Zr3C2Sb2 (0001) surface [R-3m] by r2SCAN (remark: on (0001), next to Sb) -> energy barrier for dissociating gaseous H2O on the surface (r²SCAN) 2.23 eV, dissociation barrier of adsorbed H2O (r2SCAN) 2.33 eV, r2SCAN TS energy for H2O dissociation relative to the gas-phase molecule and clean surface 2.23 eV, r²SCAN co-adsorption energy of adjacent H2O fragments 2.22 eV
CaCoPt4AuSn (001) surface [Pmmn] by r2SCAN (remark: on (001), with the saddle 0.37 eV below the gas) -> energy barrier for dissociating gaseous H2O on the surface (r²SCAN) 0.00 eV
NbC (10-10) surface [P63/mmc] by r2SCAN (remark: on (10−10), with the saddle 0.38 eV below the gas) -> energy barrier for dissociating gaseous H2O on the surface (r²SCAN) 0.00 eV
Ti2TaAuHgC2 (001) surface [P2/m] by r2SCAN (remark: on (001), O next to Hg, H to Au) -> energy barrier for dissociating gaseous H2O on the surface (r²SCAN) 1.08 eV, dissociation barrier of adsorbed H2O (r2SCAN) 1.37 eV, r2SCAN TS energy for H2O dissociation relative to the gas-phase molecule and clean surface 1.08 eV, r²SCAN co-adsorption energy of adjacent H2O fragments 0.37 eV
Ni5Zn6Ga2 (110) surface [I-43m] by r2SCAN (remark: on (110), O next to Zn, H to Ni) -> energy barrier for dissociating gaseous H2O on the surface (r²SCAN) 0.47 eV, dissociation barrier of adsorbed H2O (r2SCAN) 0.88 eV, r2SCAN TS energy for H2O dissociation relative to the gas-phase molecule and clean surface 0.47 eV
Th3As5S [P21/c], (30-2) surface by r2SCAN (remark: on (30−2), with the saddle 0.81 eV below the gas) -> energy barrier for dissociating gaseous H2O on the surface (r²SCAN) 0.00 eV
Ni2Pt9CuZn3Al (011) surface [Pmmm] by r2SCAN (remark: on the NiPt5ZnAl side of (011), with the saddle 0.11 eV below the gas) -> energy barrier for dissociating gaseous H2O on the surface (r²SCAN) 0.00 eV
HfNb2C2 (103) surface [Immm] by r2SCAN (remark: on (103), with the saddle 0.50 eV below the gas) -> energy barrier for dissociating gaseous H2O on the surface (r²SCAN) 0.00 eV
TaMo3Au2 (001) surface [P21/m] by r2SCAN (remark: on (001), next to Au) -> energy barrier for dissociating gaseous H2O on the surface (r²SCAN) 1.35 eV, dissociation barrier of adsorbed H2O (r2SCAN) 1.60 eV, r2SCAN TS energy for H2O dissociation relative to the gas-phase molecule and clean surface 1.35 eV, r²SCAN co-adsorption energy of adjacent H2O fragments 0.84 eV
Mg5IrPt5Zn (132) surface [Imm2] by the study of a molecule's splitting in DFT (r2SCAN, on a path from the gas that only a learned potential relaxed) (remark: on the second side of (132)) -> energy barrier for dissociating gaseous H2O on the surface (r²SCAN) 0.00 eV
Nb3Bi [P4/nmm], (001) surface by r2SCAN (remark: on (001), O nearest to Bi, H to Nb) -> energy barrier for dissociating gaseous H2O on the surface (r²SCAN) 2.35 eV, dissociation barrier of adsorbed H2O (r2SCAN) 2.46 eV, r2SCAN TS energy for H2O dissociation relative to the gas-phase molecule and clean surface 2.35 eV
Pb6Zr15N10 (0001) surface [P-3m1] by r2SCAN (remark: on (0001), next to Pb) -> energy barrier for dissociating gaseous H2O on the surface (r²SCAN) 1.87 eV, dissociation barrier of adsorbed H2O (r2SCAN) 1.98 eV, r2SCAN TS energy for H2O dissociation relative to the gas-phase molecule and clean surface 1.87 eV, r²SCAN co-adsorption energy of adjacent H2O fragments 1.57 eV
Ni7Cu4Si [Pmmm], (120) surface by r2SCAN (remark: on (120), next to Ni) -> energy barrier for dissociating gaseous H2O on the surface (r²SCAN) 0.41 eV, dissociation barrier of adsorbed H2O (r2SCAN) 0.86 eV, r2SCAN TS energy for H2O dissociation relative to the gas-phase molecule and clean surface 0.41 eV, r²SCAN co-adsorption energy of adjacent H2O fragments -1.08 eV
Ta4V3B4C4 (001) surface [Immm] by r2SCAN (remark: on (001), O next to Ta, H to C and Ta) -> energy barrier for dissociating gaseous H2O on the surface (r²SCAN) 0.08 eV, dissociation barrier of adsorbed H2O (r2SCAN) 0.68 eV, r2SCAN TS energy for H2O dissociation relative to the gas-phase molecule and clean surface 0.08 eV
Ba3SrSn2RuO10 (010) surface [Cmmm] by r2SCAN (remark: on (010), with the saddle 0.97 eV below the gas) -> energy barrier for dissociating gaseous H2O on the surface (r²SCAN) 0.00 eV
NiCu31Ge4 (001) surface [Pm] by r2SCAN (remark: on the NiCuGe side of (001), next to Cu and Ni) -> energy barrier for dissociating gaseous H2O on the surface (r²SCAN) 0.06 eV, dissociation barrier of adsorbed H2O (r2SCAN) 0.66 eV, r2SCAN TS energy for H2O dissociation relative to the gas-phase molecule and clean surface 0.06 eV, r²SCAN co-adsorption energy of adjacent H2O fragments -1.12 eV
Hf3Os2Pd2 (001) surface [I4/mmm] by r2SCAN (remark: on (001), O next to Hf, H to Hf and Pd) -> energy barrier for dissociating gaseous H2O on the surface (r²SCAN) 0.49 eV, dissociation barrier of adsorbed H2O (r2SCAN) 0.93 eV, r2SCAN TS energy for H2O dissociation relative to the gas-phase molecule and clean surface 0.49 eV, r²SCAN co-adsorption energy of adjacent H2O fragments -1.03 eV
NiPt (01-12) surface [R-3m] by r2SCAN (remark: on (01−12), O next to Ni, H to Pt) -> energy barrier for dissociating gaseous H2O on the surface (r²SCAN) 0.35 eV, dissociation barrier of adsorbed H2O (r2SCAN) 0.90 eV, r2SCAN TS energy for H2O dissociation relative to the gas-phase molecule and clean surface 0.35 eV, r²SCAN co-adsorption energy of adjacent H2O fragments -0.19 eV
Zn2P (10-11) surface [P-3m1] by r2SCAN (remark: on (10−11), O next to Zn, H to P) -> energy barrier for dissociating gaseous H2O on the surface (r²SCAN) 0.28 eV, dissociation barrier of adsorbed H2O (r2SCAN) 0.79 eV, r2SCAN TS energy for H2O dissociation relative to the gas-phase molecule and clean surface 0.28 eV
MnP-type IrSi [Pnma], (011) surface by r2SCAN (remark: on (011), with the saddle 0.53 eV below the gas) -> energy barrier for dissociating gaseous H2O on the surface (r²SCAN) 0.00 eV